DFT results

## rock-salt AgBr in Fm-3m
WC results
formation enthalpy: -0.37 eV atom⁻¹
expt.: formation enthalpy -100.37 kJ/mol (298 K)

## Ba2SrMgSe4 in P2/m
HSE results
effective mass of electrons: 0.42 mₑ

## MgYCuP2 in P3m1
MS-B86bl results
effective mass of electrons: 0.42 mₑ

## RhPt2AlGa in Cmmm, SL with (m, n) = (1, 1)
PET-OMat-S (machine-learned potential) results
B_0: 175 GPa

## TaNbMo2C2 in P3m1
PET-OMat-S (machine-learned potential) results
average volume per atom: 13.3 Å³/atom

## In3Ga3P4As2 in C222, SL with (m, n) = (1, 1)
r²SCAN results
formation enthalpy: -0.41 eV atom⁻¹

## VCr2 in I4/mmm
TM results
remark: doubtful: it includes the strain energy of another functional's geometry
formation enthalpy: -0.06 eV atom⁻¹

## Ti3Mn3O in P-31m, SL with (m, n) = (2, 2)
GAM results
magnetization M: 1.35 Bohr magnetons per atom

## YCoFeSiGe in Pmn21, 2 + 2 superlattice
PET-OMat-S (machine-learned potential) results
polycrystalline shear modulus in the Voigt-Reuss-Hill approximation: 81.88 GPa
Young's modulus E in the Hill approximation: 204.2 GPa
ν_H: 0.247
aggregate compressional wave velocity V_P: 6.087 km s⁻¹
transverse elastic wave velocity in the polycrystal: 3.529 km s⁻¹
Θ_D (elastic): 468.9 K

## AgSb in Pmma
PET-OMAD-S (machine-learned potential) results
formation enthalpy: 0.07 eV atom⁻¹

## CoNiIr4Si4 in P-3m1, SL with (m, n) = (2, 2)
r²SCAN results
density: 12.50 g/cm3
mean distance to the closest neighbouring atom: 2.375 angstrom
lattice parameter a: 3.917 angstrom
c-axis lattice parameter: 19.98 angstrom
average bond length from Ni to its 6 closest atoms: 2.443 angstrom
average bond length from Co to its 6 closest atoms: 2.434 angstrom

## YInCO in P63mc
MACE-MPA-0 (machine-learned potential) results
average volume per atom: 16.5 Å³/atom